Simulation summary

1. 6-cation-layer brookite TiO2(010) slab in vacuum, orientation given for a 9.2 × 5.4 × 5.1 Å bulk cell, each surface carrying 5 adsorbed H2O per 47 Å²: r²SCAN+rVV10 (remark: not checked against measurements) effective coordination number in cation layer 1 (counted from the surface, mean of both faces) 5.6, effective coordination number in cation layer 2 (counted from the surface, mean of both faces) 5.8, effective coordination number in cation layer 3 (counted from the surface, mean of both faces) 5.8
2. free-standing (111)-cut slab of CaF₂-type CeO2 (Fm-3m) containing 5 cation planes, 3 NH3(ads) per side per cell, cell area 51 Å²: r²SCAN+rVV10 (remark: not checked against measurements) effective coordination number in cation layer 1 (counted from the surface, mean of both faces) 7.3, effective coordination number in cation layer 2 (counted from the surface, mean of both faces) 8.0, effective coordination number in cation layer 3 (counted from the surface, mean of both faces) 8.0
3. Pca2_1 Hf0.5Zr0.5O2 (001) slab in vacuum (4 cation layers), polar axis along c, alternating Hf and Zr planes, 2 H2O adsorbed per 26 Å² surface cell on each side: r²SCAN+rVV10 (remark: not checked against measurements; it may have no barrier to the lower form; only metastable) effective coordination number in cation layer 1 (counted from the polarization's positive face) 6.7, effective coordination number in cation layer 2 (counted from the polarization's positive face) 6.4, effective coordination number in cation layer 3 (counted from the polarization's positive face) 6.4, effective coordination number in cation layer 4 (counted from the polarization's positive face) 6.7
4. a free-standing (100) film of 3 cation layers cut from polar orthorhombic (Pca21) ZrO2, polar axis c, bare: r²SCAN+rVV10 (remark: not checked against measurements; it may have no barrier to the lower form; only metastable) effective coordination number in cation layer 1 (counted from the face with the higher vacuum level) 4.8, effective coordination number in cation layer 2 (counted from the face with the higher vacuum level) 6.4, effective coordination number in cation layer 3 (counted from the face with the higher vacuum level) 4.8